Q: What does r2SCAN+rVV10 give for Ga<sub>4</sub>(O<sub>2</sub>)F<sub>10</sub> (#12)?
A: The total magnetic moment per atom is 0.00 μB/atom.

Q: What does r2SCAN+rVV10 give for Sc<sub>2</sub>OsC<sub>2</sub> (#62)?
A: The total magnetic moment per atom is 0.00 μB/atom.

Task: estimate the HSEsol result for ZnBeTe<sub>2</sub> (#122).
Answer: total magnetic moment per atom 0.00 μB/atom

Q: What does r2SCAN+D4 give for Ge<sub>2</sub>SiAs (#148)?
A: The total magnetic moment per atom is 0.00 μB/atom.